Calculated properties

According to PBEsol, the monoclinic gadolinium digermanate(110) surface (C2/m) (film thickness 11.1 Å) has a conduction band minimum below the vacuum level of 3.2 eV.
According to r²SCAN+SOC, the rhombohedral BiCa2Sb(11-20) surface (R3m) (film thickness 9.8 Å) has a conduction band minimum below the vacuum level of 3.7 eV.